DFT results

## La8MgGa7O24 (P-1)
PBEsol results
net spin moment: 0.00 μB per atom

## Y2MgGe2 (P4/mbm)
PBEsol results
net spin moment: 0.00 μB per atom

## Hf4CoGa (#124)
r2SCAN results
net spin moment: 0.00 μB per atom

## V3C (#20)
r2SCAN results
net spin moment: 0.00 μB per atom

## TbRhH3 (#63)
r2SCAN results
remark: 4f moments left out
net spin moment: 0.00 μB per atom

## fcc Ti
r2SCAN results
remark: the magnetic order is undecided
net spin moment: 0.00 μB per atom

## HfCoP (#62)
PBEsol results
net spin moment: 0.00 μB per atom

## bcc Ba
r2SCAN results
net spin moment: 0.00 μB per atom

## MgIn2Se4 (#166)
HSE06+D3 results
net spin moment: 0.00 μB per atom

## LiGe2N3 (#36)
HSE06+D3 results
net spin moment: 0.00 μB per atom

## Zr2Pd (#140)
r2SCAN results
net spin moment: 0.00 μB per atom

## CuMg7Sc16O32 (#215)
r2SCAN0 results
remark: the magnetic order is undecided
net spin moment: 0.02 μB per atom

## Ti8AlC4 (#87)
r2SCAN results
net spin moment: 0.00 μB per atom

## LaNi2In2 (C2/m)
PBEsol results
net spin moment: 0.00 μB per atom

## 1T-NbSe2 (#164)
r2SCAN+rVV10 results
net spin moment: 0.00 μB per atom

## Y2ReC2 (#62)
r2SCAN+rVV10 results
net spin moment: 0.00 μB per atom

## inverse perovskite Ba3SiO
r2SCAN results
net spin moment: 0.00 μB per atom

## Cd2Ir2O7 pyrochlore
r2SCAN results
remark: the magnetic order is undecided
net spin moment: 0.08 μB per atom

## Cs2NaYCl6 (#225)
r2SCAN+rVV10 results
net spin moment: 0.00 μB per atom

## Au7CdAl2 (#4)
r2SCAN results
net spin moment: 0.00 μB per atom

## Ca4Ag3Sn (#6)
r2SCAN results
net spin moment: 0.00 μB per atom

## Ba24TiMo7O48 (#1)
r2SCAN results
remark: the magnetic order is undecided
net spin moment: 0.03 μB per atom

## CaB2C6 (Fmm2)
r2SCAN+rVV10 results
net spin moment: 0.00 μB per atom

## YAg6Si2 (#123)
r2SCAN results
net spin moment: 0.00 μB per atom